## rearranged form of fluorinated wurtzite ZnO(10-10), with F, recoil ejection of O from the surface, 7.284 eV primary knock-on atom O, 1.73 Å deeper than the outermost atom, 3 O–Zn bonds to the slab, directed along the normal toward vacuum, 1.34 nm² cell, 0 K, one simulation
r²SCAN molecular dynamics results
magnetic moment within the O's atomic spheres (at 91 fs): 1.57 μB

## amorphous In-Ga-Zn oxide (In:Ga:Zn = 2:1:3), O atom (neighbours Ga at 1.86 Å (which has 4 O), Zn at 2.10 Å (4 O), Zn at 2.19 Å (4 O), In at 2.19 Å (5 O); 2.37 Å from the defect) at an O vacancy (charge 0; the missing O was bonded to 2 In, 1 Ga and 1 Zn; nearest metals In at 1.9 Å, In at 2.2 Å, Ga at 2.4 Å, Zn at 3.0 Å and Zn at 3.4 Å), 1 eV broadening, energy scale calibrated to ZnO's measured peak
LAK with a full core hole on r²SCAN geometries results
remark: not checked against measurements; a learned potential made the glass; includes a lasting rearrangement of the glass
peak cross-section of the O K-edge absorption (1st of 3 peaks): 1.07 Mb
peak cross-section of the O K-edge absorption (2nd of 3 peaks): 0.61 Mb
peak cross-section of the O K-edge absorption (3rd of 3 peaks): 0.36 Mb

## GaN (hexagonal, P63mc) with 6.25% In occupancy on the Ga site (2.7×10²¹ cm⁻³), without spin-orbit coupling, periodic arrangement of neutral dopant atoms, undoped bulk r2SCAN cell dimensions
LAK on r²SCAN geometries results
remark: not checked against measurements
shift of the valence band edge on doping (aligned at the host's cores): 0.073 eV
spectral weight kept by the valence band edge: 90 %
share of the valence band edge on In: 4.7 %
shift of the conduction band edge on doping (aligned at the host's cores): -0.071 eV
spectral weight kept by the conduction band edge: 99 %
share of the conduction band edge on In: 5.1 %

## bromellite (beryllium oxide), Be vacancy, net spin moment: 1 μB for charge -1, 0 μB for charge -2
HISS + one-dimensional multiphonon theory with HSE06 coupling results
remark: from an extrapolated curve; other routes probably dominate; such values missed their lab check badly, and real capture can be far faster
direct multiphonon capture cross-section at 300 K (hole capture at charge -2): 2.7e-17 cm²

## reaction NiCp(NO)* → Ni(NO)* + (Cp)* on Si-terminated NiSi2(111) precovered with 5.2 CH3 per nm², simulation cell of 1.15 nm² in the surface plane
rev-vdW-DF2 results
remark: this method missed its lab check on clean surfaces' barriers
activation barrier from the adsorbed reactant: 1.12 eV
energy of the transition state relative to the gas-phase reactant: 0.11 eV
energy of the transition state less that on the clean surface, both relative to the gas: 1.42 eV

## gaseous Ge(MeCp)2, name: bis(methylcyclopentadienyl)germanium
binary-encounter-Bethe (BEB) theory on Hartree-Fock orbitals with an ωB97M-V threshold results
remark: not checked against measurements
total electron-impact ionization cross section at 50 eV: 29.7 Å²
total electron-impact ionization cross section at 70 eV: 31.0 Å²
total electron-impact ionization cross section at 100 eV: 29.8 Å²
total electron-impact ionization cross section at 200 eV: 23.2 Å²
total electron-impact ionization cross section at 500 eV: 13.4 Å²
total electron-impact ionization cross section at 1000 eV: 8.09 Å²

## R-3c α-Ga2O3 with 1.56% Ce_Ga (Ce concentration 6.5×10²⁰ cm⁻³), without spin-orbit coupling, periodic arrangement of neutral dopant atoms, undoped bulk r2SCAN cell dimensions
LAK on r²SCAN geometries results
remark: not checked against measurements
theoretical band gap of the undoped host: 3.834 eV

## Mg in place of Al at the Σ11 (113)[1-10] symmetric tilt boundary of an L1_2 Al3Sc bicrystal, on the Al site under the strongest compression, 1 solute/1.11 nm²
DFT-r2SCAN results
remark: not checked against measurements
segregation energy from a substitutional site in bulk Al3Sc (negative if bound): 0.14 eV

## Cl adsorbed on free-standing single-layer SnO
r²SCAN+rVV10 results
remark: one charge is never the lowest in HSE06 (negative U); such values missed their lab check
transition level above valence band (+1/0): 1.41 eV
transition level below conduction band (+1/0): 2.01 eV
transition level relative to the vacuum level (+1/0): -4.45 eV
transition level above valence band (0/-1): 1.08 eV
transition level below conduction band (0/-1): 2.34 eV
transition level relative to the vacuum level (0/-1): -4.78 eV

## polar orthorhombic (Pca21) HfO2 with Al on 3.12% of the cation sites, Y on 3.12% of the cation sites and compensating vacancies on 1.56% of the O sites, stress-free, one quasi-random Hf30AlYO63 cell, uniform polarization reversal with oxygen crossing the cation planes, through Pbcm
r²SCAN+rVV10 results
remark: this method missed its lab check; real films switch at far lower fields
intrinsic coercive field from the path's steepest slope (forward): 15.6 MV/cm
intrinsic coercive field from the path's steepest slope (backward): 15.3 MV/cm

## amorphous InGaO_x (In/Ga = 1/2), Ga atom (bonded to 5 O at 1.88 to 1.99 Å), defect-free, melt-quenched sample 5
r²SCAN with semicore states results
remark: such values missed their lab check; a learned potential made the glass
quadrupole coupling C_Q of ⁷¹Ga: 10.2 MHz

## hydroxylated (0001) surface of α-quartz SiO2 with 9.7 geminal Si-OH groups per nm², etch step (*O)2SiCl2 + HCl(g) + H2O(g) → (*O)SiCl3 + *OH + H2O(g) (HCl breaking the Si-O back bond, with H2O as the proton's relay), periodic slab with a lateral area of 1.44 nm²
HSE06-D3(BJ)//r²SCAN+rVV10 with a ωB97M-V cluster correction results
remark: r2SCAN+rVV10 missed its lab check on barriers; a lower path may exist
transition-state energy (relative to the separated reactants): 1.30 eV
reverse barrier (from the adsorbed products): 1.24 eV

## 4H-SiC in P63mc, P on Si's site next to vanadium (V, which isn't a vacancy) on Si's site, 4H polytype, charge +1, spin 1/2, on the quasi-cubic site of Si and the quasi-cubic site of Si, about C1 symmetry
DFT-HSE06 results
net spin on all the C atoms: -0.08 electrons
net spin on all the P atoms: 0.01 electrons
net spin on all the Si atoms: 0.05 electrons
net spin on all the V atoms: 1.02 electrons

## breaking of the Si-N bond of the SiN_x model cluster Si(NHSiH3)F2-NHSiH3 by the H3PO4/H3O⁺ pair in water, 1 M pre-complexed etchant, +3 explicit H2O, associative route
ωB97M-V/SMD//B3LYP-D4 results
remark: this method missed its lab check
Gibbs energy of the reactant complex relative to the separated reactants (25 °C): 37.4 kJ/mol
Gibbs energy of the first transition state relative to the separated reactants (Si-O forms, 25 °C): 50.6 kJ/mol
Gibbs energy of the first intermediate relative to the separated reactants (adduct, 25 °C): 13.8 kJ/mol
Gibbs energy of the second intermediate relative to the separated reactants (adduct, 25 °C): -2.8 kJ/mol
Gibbs energy of the product complex relative to the separated reactants (25 °C): -41.6 kJ/mol

## monoclinic HfO2 in P21/c, Ti on Hf's site next to interstitial Li, net spin 1 μB at charge +2 and 0 μB at charge +1
HISS results
remark: the same atoms are lower as another defect; the host also self-traps holes; such values missed their lab check
vertical photoionization energy (hole release from charge +2): 2.17 eV

## pristine Mo(110) slab, band of the rock of CH3 bonded to In and Mo (mixed with the Mo-C stretch of CH3 bonded to In and Mo; the lower in wavenumber of 2 such; one mode per cell) at the reacting site after the step InMe3 → InMe2* + Me*, lateral cell size 1.1 nm²
r²SCAN+rVV10 results
remark: such values missed their lab check in r2SCAN+rVV10; the product may have lower forms
harmonic wavenumber: 519 cm-1
harmonic wavenumber with D in place of H: 412 cm-1

## amorphous In-Ga-Zn oxide (In:Ga:Zn = 5:1:6), O atom (bonded to 2 In and 1 Zn; 3.19 Å from the defect) at two interstitial H from a split H2 (charge 0; as one H on metal and a hydroxyl; the metals nearest to either H are Zn at 1.7 Å, Zn at 1.8 Å, In at 2.7 Å, Zn at 2.7 Å and Zn at 2.7 Å)
LAK on r²SCAN geometries results
remark: such values missed their lab check; a learned potential made the glass
quadrupole coupling C_Q of ¹⁷O: 4.18 MHz

## vanadium nitride in P-6m2, Pd impurity, element-rich limits at μi = μi(pure element) or where a vacancy formation energy reaches zero, other compounds neglected
RPBE on r²SCAN geometries results
remark: not checked against measurements
equilibrium activation energy of diffusion as an interstitial, from its most stable site (V-rich): 8.29 eV
equilibrium activation energy of diffusion as an interstitial, from its most stable site (N-rich): 10.24 eV

## ZrO2:(Sr,Nb) in the polar Pca2₁ phase, on 6.25% and 12.5% of cation sites respectively, zero pressure, one Zr26Nb4Sr2O64 SQS
DFT-PBEsol results
remark: not checked against measurements
Hill bulk modulus: 187 GPa
Hill shear modulus: 88 GPa

## exit-channel complex of the gas-phase HfF4 + Si2Cl6 → Hf(SiCl3)F3 + SiCl3F silylation, spin multiplicity 1
ωB97X-D3(BJ) results
entropy at 298 K and 1 bar relative to the separated reactants: -148.6 J/(mol K)
Hf-Cl distance (additional bond between the two reactants): 2.67 Å
Hf-Cl Mayer bond order (additional bond between the two reactants): 0.42
total Hirshfeld charge on the first reactant's atoms: -0.19 e

## β-Si3N4 in P63/m, Ge on Si's site next to P on Si's site, net spin 0 μB at charge +1 and 1 μB at charge 0
DD-r²SCAN results
remark: one charge is never the lowest (negative U)
mass-weighted displacement ΔQ between the charge states (+1/0): 2.48 amu^½ Å
largest displacement of an atom between the charge states (+1/0): 0.23 Å

## beta-gallium(III) oxide, P atom occupying an O lattice site, O site type: 3 × Ga at mean 1.91 Å, spin polarization 1 μB at q = +2 and 0 μB at q = +1, metastable minimum used for q = +1
DFT-HSE06 results
remark: one charge is never the lowest (negative U); such values missed their lab check
relaxation energy (charge +2, from the geometry of charge +1): 1.15 eV
Huang Rhys factor (charge +2, from the geometry of charge +1): 34
effective phonon energy (charge +2, along the +2/+1 configuration coordinate): 28 meV
relaxation energy (charge +1, from the geometry of charge +2): 1.19 eV
Huang Rhys factor (charge +1, from the geometry of charge +2): 33
effective phonon energy (charge +1, along the +2/+1 configuration coordinate): 31 meV

## dinickel silicide in Pnma, Zr atom occupying a Si lattice site, element-rich limits at μi = μi(pure element) or where a vacancy formation energy reaches zero, other compounds neglected
PBEsol on r²SCAN geometries results
remark: not checked against measurements
solution energy (Ni-rich, Zr from bulk Zr): -0.47 eV
solution energy (Si-rich, Zr from bulk Zr): 1.40 eV

## amorphous Ga-Zn oxide (Ga:Zn = 1:5), O atom (bonded to 1 Ga and 2 Zn; 3.50 Å from the defect) at an O vacancy (charge +2; the missing O was bonded to 1 Ga and 3 Zn; nearest metals Ga at 2.0 Å, Zn at 2.1 Å, Zn at 2.6 Å, Zn at 2.7 Å and Ga at 3.2 Å)
DFT-r2SCAN results
remark: such values missed their lab check; a learned potential made the glass
quadrupole coupling C_Q of ¹⁷O: 3.81 MHz
field-gradient asymmetry η: 0.10

## free-standing wurtzite (P6_3mc) GaN(0001) slab with 6 cation layers, (2×2) surface cell of 35 Å², F⁻ added to the positive face and H⁺ to the negative face, 4 of each
r²SCAN+rVV10 results
remark: not checked against measurements; the relaxation didn't fully converge
mean bond length of NH bound to 3 cations (at the polarization's negative face): 1.96 Å
mean Bader charge of NH bound to 3 cations (at the polarization's negative face): -1.15 e

## cubic Y2O3 in Ia-3, F on O's site next to Hf on Y's site, charge 0, on the Y site with 6 O at 2.25 to 2.33 Å
DFT-r2SCAN results
remark: such values missed their lab check
initial-state O 1s binding-energy shift from the perfect crystal (one atom 3.7 Å from the defect's centre): -0.18 eV
initial-state O 1s binding-energy shift from the perfect crystal (one atom 3.8 Å from the defect's centre): -0.29 eV
initial-state O 1s binding-energy shift from the perfect crystal (one atom 4.1 Å from the defect's centre): 0.41 eV
initial-state O 1s binding-energy shift from the perfect crystal (one atom 4.7 Å from the defect's centre): -0.21 eV

## tantalum nitride in P-6m2, interstitial Na diffusion
DFT-r2SCAN results
Bader charge of Na (in the lowest state): 0.67 e
magnetic moment of Na (in the lowest state): 0 μB
relaxation volume (in the lowest state): 13.5 Å³
shortest Na-N distance (in the lowest state): 1.89 Å
shortest Na-Ta distance (in the lowest state): 2.34 Å

## bare GaAs(110), C atom (in C2H5; bonded to 2 H and C, and to Ga of the surface) of reacted GaEt3 (split into C4H10Ga (on As) and C2H5 (on Ga)), coverage 0.74 per nm²
r²SCAN ΔSCF on r²SCAN+rVV10 geometries results
remark: not checked against measurements; other products may be lower
core-level C 1s binding-energy shift (relative to C bonded to 2 H, C and Ga in gaseous GaEt3): -1.39 eV
initial-state part of the C 1s shift (relative to C bonded to 2 H, C and Ga in gaseous GaEt3): 0.50 eV
final-state (screening) part of the C 1s shift (relative to C bonded to 2 H, C and Ga in gaseous GaEt3): -1.89 eV

## hydrogenated amorphous silicon carbonitride (SiCN:H) with 21% H (modelled as Si46N32C26H28), reaction Si-H + HBr → Si-Br + H2 of one molecule with one Si-H bond, at one 1.49 Å bond picked as typical, with the attacked Si bonded to 1 H, 1 N and 2 C, and the leaving H to 1 Si
r²SCAN on r²SCAN+rVV10 geometries results
remark: not checked against measurements; the glass is a bond-switching model; this glass's gap and easiest reactions may be those of defects
energy of the molecule beside the bond before it reacts (relative to the free gas and the empty glass): 1.72 eV

## a-GeSe, reaction Ge-Ge + H2O → Ge-OH + H-Ge of one molecule with one Ge-Ge bond, at a 2.5 Å bond chosen as representative, where the Ge under attack is bound to 2 Se and 2 Ge and the departing Ge to 2 Se and 2 Ge, the latter's back bonds at 92°, 99° and 144° to the bond
transition-state theory on r²SCAN+rVV10 results
remark: not checked against measurements; a learned potential made the glass; no tunnelling or back reaction
log10 of the prefactor in s⁻¹ (including the zero-point term, 25 °C): 14.4
log10 of the rate constant in s⁻¹ (once the molecule is beside the bond, 400 °C): -2.8
log10 of the rate per bond in s⁻¹ (in equilibrium with the gas at 1 bar, 400 °C): -6.3
log10 of the prefactor in s⁻¹ (including the zero-point term, 400 °C): 13.0
log10 of the rate constant in s⁻¹ (once the molecule is beside the bond, 900 °C): 3.5
log10 of the rate per bond in s⁻¹ (in equilibrium with the gas at 1 bar, 900 °C): -1.3

## amorphous In-Ga-Zn oxide (In:Ga:Zn = 3:1:1), O atom (bonded to 2 In and 1 Zn; 2.59 Å from the defect) at interstitial H (charge -1; as a hydroxyl; nearest metals Zn at 2.5 Å, In at 2.6 Å, In at 2.6 Å, Ga at 2.6 Å and In at 2.9 Å)
DFT-r2SCAN results
remark: such values missed their lab check; a learned potential made the glass; metals trap two of the electrons, and in HSE06 such forms are almost never as stable as charge +1; includes a lasting rearrangement of the glass
quadrupole coupling C_Q of ¹⁷O: 3.48 MHz
field-gradient asymmetry η: 0.69

## pristine Cu(111) slab, band of the antisymmetric Mo-Cl stretch of Cl bonded to Cu and Mo (one mode per cell) at the reacting site after the step MoO2Cl2 → MoOCl2* + O*, lateral cell size 0.9 nm²
DFT-PBEsol results
remark: the product may have lower forms
mean length of the stretching bonds: 2.297 Å